First-principles data

r²SCAN+rVV10 gives MoOCl4 adsorbed on a full inhibitor layer of butanethiol (bound by BuSH → C4H9S* + ½ H2; 5.6 per nm²) on bare TiN(100) (1.78 nm² cell) (remark: its electronic state is in doubt; the adsorbed precursor is ionized, so this holds only at about one per cell; the reference layer relaxed to a lower form) a shortest distance from the molecule's Mo to an inhibitor's H of 2.91 Å, a height of the precursor's Mo above the undisturbed layer's top heavy atom of 3.1 Å and a net Bader charge of the adsorbed molecule of -0.56 e.

r²SCAN+rVV10 predicts that MoO2Cl2 adsorbed on a full inhibitor layer of bis(dimethylamino)dimethylsilane (bound by SiMe2(NMe2)2 → SiC6H17N2* + ½ H2; 2.0 per nm²) on clean (110) facet of Mo (1.54 nm² cell) (remark: the adsorbed precursor is ionized, so this holds only at about one per cell) has a shortest distance from the molecule's Mo to an inhibitor's H of 2.86 Å, a height of the precursor's Mo above the undisturbed layer's top heavy atom of 0.4 Å and a net Bader charge of the adsorbed molecule of -0.83 e.